Calculated properties

Compound  Space group  Case  Method  Remark  Result
diamond cubic Si  Fd-3m  iron on a lattice site, charge +1, spin 3/2, about Cs symmetry, nucleus: Si with 4 Si at 2.36 to 2.37 Å, 5.98 Å from the atom with the most spin, mean of 2 alike  hybrid DFT (HSE06)  not fully relaxed; may be spin-contaminated; not a gapped ground state in this method; sensitive to the k-mesh; the isotropic part lacks core polarization  smallest-magnitude principal value of the ²⁹Si hyperfine tensor 1.72 MHz; ²⁹Si principal hyperfine coupling constant (intermediate in magnitude) 1.89 MHz; largest-magnitude principal value of the ²⁹Si hyperfine tensor 4.59 MHz
amorphous In-Ga-Zn oxide (In:Ga:Zn = 5:1:3)  -  O atom (neighbours In at 2.10 Å (which has 5 O), In at 2.12 Å (6 O), Zn at 2.13 Å (5 O), In at 2.14 Å (6 O)), defect-free, quenched sample 4, 1 eV broadening, energy scale calibrated to ZnO's measured peak  r2SCAN with half a core hole  such values missed their lab check; a learned potential made the glass  O K-edge absorption onset at a cross section of 0.25 Mb 531.39 eV; E$_{centroid}$ (O K-edge XAS, 528–548 eV) 538.43 eV; energy of the 1st of 2 peaks in the oxygen K-edge X-ray absorption spectrum 534.0 eV; O K-edge photoabsorption peak location (no. 2 of 2) 539.9 eV
vacancy of O at the head-to-tail 90° domain wall on (011) in polar orthorhombic (Pca21) HfO2  -  a twin that exchanges b and c, by the operation (a,c,b), charge 0, defect at (0.25, 0.75, 0.75) of the non-polar parent's cell, 3-fold O site, one defect per 74 Å² of wall  PBEsol on r2SCAN+rVV10 geometries  not checked against measurements  abs(ΔE) between the two domains 0.002 eV
gas-phase protonolysis TS for RhCl₃ + HI → RhCl₂I + HCl  -  on the singlet potential energy surface  ωB97X-D3(BJ)  -  d(Rh–Cl) of the breaking bond 2.32 angstrom; Rh–Cl Mayer BO (bond being broken) 0.75; d(H–I) of the breaking bond 1.69 angstrom; H–I Mayer BO (bond being broken) 0.78; forming Rh–I bond length 2.47 angstrom; Mayer bond order between the bond-forming Rh and I atoms 0.95
GaInO$_{4}$Zn  P2/m  pair made of fluorine at an interstitial site and substitutional aluminum on the gallium site, ordered cation sublattice, most stable configuration taken separately for each charge state  HSEsol  not checked against measurements  acceptor ionization energy (-1/0) 0.89 eV; linear pressure coefficient of ε(0/-1) − E$_{VBM}$ -21 meV/GPa; linear pressure coefficient of E$_{CBM}$ − ε(0/-1) 43 meV/GPa
BF$_{3}$_ads on ruthenium (0001)  -  -  rev-vdW-DF2  -  ΔZPE of adsorption 0.01 eV; q$_{Bader}$(ads) -0.08 e; Δφ on adsorption at 1.02 nm² per adsorbate -0.05 eV; highest harmonic vibrational frequency of the adsorbate 1381 cm⁻¹
GaN(0001) with NH$_{2}$ on three of every four top Ga atoms and NH$_{3}$ on the fourth, with adsorbed HCl  -  undissociated, 0.95 molecules/nm²  r2SCAN+rVV10  the slab has an unscreened polarization field; at best metastable, as a reacted form is lower in r2SCAN+rVV10  surface deformation energy 0.00 eV; E(adsorbate in adsorbed geometry) − E(relaxed free adsorbate) 0.00 eV; interaction energy (E$_{int}$) of the distorted fragments, adsorbate and surface -0.16 eV; non-local van der Waals contribution to the adsorption energy -0.09 eV; ΔZPE of adsorption 0.03 eV; highest harmonic wavenumber of the adsorbate 2933 cm⁻¹
Hf2Hg  I4/mmm  r2SCAN structure  DFT-PBEsol  the lattice has imaginary phonons at 295 K in one or more functionals  ρ₀λ product along a (constant mean free path approximation) 11.7 ×10⁻¹⁶ Ω m²; ρλ along the c axis at constant λ 18.1 ×10⁻¹⁶ Ω m²; ρλ product (constant mean free path, from the direction-averaged conductivity) 13.2 ×10⁻¹⁶ Ω m²
Zn at the Σ7 (321)[-111] symmetric tilt grain boundary in fcc Cu  -  one solute atom per 0.96 nm²  RPBE  the same calculation in r2SCAN missed its lab check  solute binding energy at the most stable site relative to a substitutional site in bulk Cu, negative if bound -0.13 eV
α-cristobalite SiO2(101) with 4.9 single silanols per nm²  -  aniline adsorbed, 1.63 nm² cell  transition-state theory on r2SCAN+rVV10  not checked against measurements  activation energy of non-dissociative desorption at 250 °C (Arrhenius) 0.74 eV; log10 A (s⁻¹), molecular desorption, 250 °C 17.4; log10 of the first-order rate constant for molecular desorption in s⁻¹ at 150 °C 8.6; log10 of the first-order rate constant for molecular desorption in s⁻¹ at 250 °C 10.3; log10 of the first-order rate constant for molecular desorption in s⁻¹ at 350 °C 11.4; log10 of the first-order rate constant for molecular desorption in s⁻¹ at 450 °C 12.2
SiO$_{2}$ on strained Si$_{0.75}$Ge$_{0.25}$(110), lattice-matched in-plane to Si  -  Si dangling bond (backed by three Si, a centre of the Pb family) with added H near the interface, Si$_{0.75}$Ge$_{0.25}$ side of interface 2, d = 0.8 Å  hybrid DFT (HSE06)  one site in one model; a lower structure may be missing; this method missed its lab check  binding energy (positive if bound) relative to interstitial H 9.5 Å into the Si0.75Ge0.25 (Fermi level at the VBM of Si0.75Ge0.25) 2.19 eV; binding energy (positive if bound) relative to interstitial H 9.5 Å into the Si0.75Ge0.25 (Fermi level at mid-gap of Si0.75Ge0.25) 2.63 eV; binding energy (positive if bound) relative to interstitial H 9.5 Å into the Si0.75Ge0.25 (Fermi level at the CBM of Si0.75Ge0.25) 2.20 eV
reaction 1/2 [NiCl2]2(g) + 1/3 SiH3CH3(g) → Ni(s) + 1/3 SiCl3CH3(g) + HCl(g)  -  -  ωB97M-V with measured sublimation enthalpies  this method missed its lab check  298 K reaction enthalpy -1.47 eV
Si replacing W at the (114)[1-10] STGB in C11b WSi$_{2}$  -  0.82 nm² per antisite atom  RPBE  not checked against measurements  Rice-Wang embrittlement energy per antisite atom, negative if embrittling, antisite atom at the most stable site of either fracture surface -1.95 eV
aqueous oxidation of the Si-Si bond of Si(GeH3)2(OH)-SiH3 (a cluster model of SiGe) by HO2⁻  -  3 additional explicit water molecules, 1 M etchant, stepwise oxidation  r2SCAN-D4/SMD//B3LYP-D4  this method missed its lab check; the change with temperature is unreliable  log10 of the Eyring rate constant per bond (s⁻¹) at 80 °C and 1 M etchant 6.6
N_O in amorphous Ga-Zn oxide (Ga:Zn = 5:1)  -  site: O, original bonds: O–Ga 1.87 Å, O–Ga 1.93 Å, O–Ga 1.95 Å  DFT (r2SCAN)  a learned potential made the glass; not checked against measurements, and a related check on crystals missed; one site in one model  energy of the oxygen vacancy filling reaction with half a molecule of N$_{2}$ (defect charge 0 unfilled and -1 filled, Fermi level at the conduction band minimum, negative if favoured) -0.78 eV; energy of the oxygen vacancy filling reaction with half a molecule of N$_{2}$ (defect charge +2 unfilled and -1 filled, Fermi level at the conduction band minimum, negative if favoured) -1.01 eV
As-doped wurtzite GaN (8.33% anion substitution)  -  unstressed, Ga$_{48}$N$_{44}$As$_{4}$ simulation cell, collective (uniform) polarization switching through a layered hexagonal intermediate structure  DFT-PBEsol  the same calculation in r2SCAN+rVV10 missed its lab check; real films switch at far lower fields  intrinsic switching field from the maximum slope of the energy path, forward 37.1 MV/cm; E$_{c}$,int from the path's maximum slope, backward direction 37.2 MV/cm
one Mn atom on free-standing monolayer 1H-TaS2 with two S vacancies, one in each face and as close as they can be  -  where it lands, in a periodic sheet of 46 atoms  rev-vdW-DF2  -  adatom-side work function 5.63 eV
CSi  P6$_{3}$mc  one B atom replacing one Si atom at the (4,2)-type single Shockley SF on (0001), 6H polytype, Zhdanov symbol read towards the Si-terminated face, charge state q = -1  PBEsol on r2SCAN geometries  not checked against measurements  dopant segregation energy at the site closest to the fault plane, taken from the side of the polar fault with the lower dopant energy, negative values meaning segregation is favored -0.015 eV; minimum segregation energy over sites near the planar fault, for the side of the polar fault on which the defect has the lower energy, negative if bound to the fault -0.040 eV
amorphous In-Ga-Zn-O (In:Ga:Zn = 1:3:2)  -  O atom (bonded to 1 In and 2 Zn; to 1 In and 3 Zn without the defect; 3.30 Å from the defect) at an O vacancy (charge +2; the missing O was bonded to 2 In and 1 Ga; nearest metals Ga at 2.0 Å, Ga at 2.4 Å, In at 2.4 Å, In at 3.0 Å and Ga at 3.0 Å)  HSE06 on r2SCAN geometries  such values missed their lab check; a learned potential made the glass; includes a lasting rearrangement of the glass  ¹⁷O quadrupole coupling C_Q (eQV_zz/h) 3.21 MHz
clean Co(0001) surface  -  surface Co atom (bonded to H and 9 Co; level with the adsorbate-free surface's top heavy atom; one of 2 alike) beside reacted SiH(NMe2)3 (split into C6H18N3Si (on Co) and H (on Co)), coverage = 1.19/nm2  PBEsol ΔSCF on r2SCAN+rVV10 geometries  its lab check passed, but had no case like this; other products may be lower; about the mean of a spin-split line  Co 2p3/2 CLS relative to the substrate component -0.17 eV
amorphous Ga-Zn oxide (Ga:Zn = 1:5)  -  O atom (neighbours Ga at 1.91 Å (which has 3 O), Zn at 2.02 Å (4 O), Zn at 2.03 Å (4 O), Zn at 2.05 Å (4 O); 3.2 Å from the defect) at an O vacancy (charge +1; the missing O was bonded to 2 Ga and 1 Zn; nearest metals Ga at 1.6 Å, Zn at 1.8 Å, Ga at 2.1 Å, Zn at 3.4 Å and Zn at 3.4 Å)  DFT (r2SCAN)  not checked against measurements; a learned potential made the glass; this form is never the stable one in HSE06  ¹⁷O isotropic hfcc -39.5 MHz; oxygen-17 principal hyperfine parameter A of smallest magnitude -27.8 MHz; ¹⁷O hyperfine principal value (intermediate in magnitude) -27.9 MHz; ¹⁷O HFC tensor principal value of greatest magnitude -62.8 MHz
amorphous In-Ga-Zn oxide (In:Ga:Zn = 2:1:3)  -  Zn atom (bonded to 4 O at 1.94 to 1.99 Å), defect-free, quenched sample 2  HSE06 on r2SCAN geometries  such values missed their lab check; a learned potential made the glass  ⁶⁷Zn NMR quadrupolar coupling parameter C_Q 13.3 MHz
Hf$_{0.5}$Zr$_{0.5}$O$_{2}$:(Al,Ta) in the polar Pca2₁ phase, on 12.5% and 12.5% of cation sites respectively  -  unstressed, a single quasi-random Hf$_{12}$Zr$_{12}$Al$_{4}$Ta$_{4}$O$_{64}$ supercell, uniform P reversal in which polar and spacer layers trade places  r2SCAN+rVV10  this method missed its lab check; real films switch at far lower fields  intrinsic switching field from the maximum slope of the energy path, forward 5.6 MV/cm; E$_{c}$,int from the path's maximum slope, backward direction 5.0 MV/cm
bare (100) face of TiN  -  surface N atom (bonded to 5 Ti, and to Al of the adsorbate; 0.2 Å above the adsorbate-free surface's top heavy atom) beside intact adsorbed AlCl3, coverage = 0.86/nm2  r2SCAN on r2SCAN+rVV10 geometries  -  N Bader charge (ground state) -2.05 e; Bader charge of N with the core hole (hole charge included) -1.65 e
CH$_{3}$C(CH$_{3}$)O on the Si-terminated (021) facet of TiSi$_{2}$ in the C49 structure (axis convention a < c < b)  -  -  optB88-vdW//rev-vdW-DF2  the same calculation in rev-vdW-DF2 missed its lab check; the surface itself rearranges  E$_{ad}$ (negative = bound) -1.57 eV; formation energy referenced to gas-phase CH$_{4}$, H$_{2}$O and H$_{2}$ 1.24 eV
(10-10) surface of AlN with one NH$_{2}$ group bonded to each outermost aluminum and one hydrogen atom to each outermost nitrogen  -  band of the antisymmetric N-H stretch of weakly hydrogen-bonded NH2 bonded to Al and Hf (one mode per cell) at the reacting site after the step N-H* + Hf(NEtMe)4 → N-Hf(NEtMe)3* + HNEtMe, 0.9 nm² surface cell  r2SCAN+rVV10  noisy force constants; the product may have lower forms  vibrational frequency in the harmonic approximation 3432 cm⁻¹; vibrational wavenumber in the harmonic approximation with hydrogen exchanged for deuterium 2520 cm⁻¹
three-step thermal ALD of Ir on Ir(111) ([Ir(chd)(MeCp)] → O$_{2}$ → NH$_{3}$)  -  doses: 10 Pa for 2 s then 100 Pa for 10 s then 100 Pa for 10 s, with 5 s purges, chd: 1,3-cyclohexadiene  a mean-field microkinetic model on RPBE//rev-vdW-DF2 (worse than guessing on published processes)  this model missed its lab check; the model has no sink for the precursor's carbon, so any that stays limits growth; etching; that may be false, as this functional puts deposition too far uphill; etching may be this functional's error  net per-cycle Ir growth at 100 °C -40 atoms/nm²; net per-cycle Ir growth at 200 °C -620 atoms/nm²; net per-cycle Ir growth at 300 °C -4100 atoms/nm²; net per-cycle Ir growth at 400 °C -41000 atoms/nm²
F_O in amorphous In-Zn oxide (In:Zn = 1:5)  -  O site, host d(O–Zn) = 1.94, 1.94, 1.96, 1.96 Å, E$_{F}$ = E$_{CBM}$, μ = ½E(F$_{2}$) and ½E(O$_{2}$)  HISS  a learned potential made the glass; not checked against measurements; one site in one model; includes a lasting rearrangement of the glass  energy of formation for charge state +1 -0.40 eV; energy of formation for charge state -1 0.35 eV
Rh2Ga9  Pc  r2SCAN structure, axes b < a < c  LAK  -  ρλ product (constant mean free path, from the direction-averaged conductivity) 31.4 ×10⁻¹⁶ Ω m²
the gas-phase dissociative ionization e⁻ + GaHMeCl → GaHCl⁺ + CH3 + 2 e⁻  -  -  ωB97M-V//ωB97X-D3(BJ)  not checked against measurements  0 K thermochemical limit for the reaction 10.70 eV
dissociative electron attachment to gas-phase IrCl₃(NH₂) yielding Cl⁻ and IrCl₂(NH₂)  -  -  ωB97M-V//ωB97X-D3(BJ)  not checked against measurements  0 K thermochemical limit for the reaction -1.25 eV
N_O in amorphous In-Ga-Zn-O (In:Ga:Zn = 1:1:2)  -  O site originally coordinated by Ga (1.88 Å) and three Zn (2.02, 2.07, 2.08 Å), E$_{F}$ at the CBM, referenced to ½N$_{2}$ and ½O$_{2}$  DFT (r2SCAN)  a learned potential made the glass; not checked against measurements, and a related check on crystals missed; a single hole may be bound too weakly; one site in one model; may include the glass's own relaxation  energy of formation for charge state 0 4.46 eV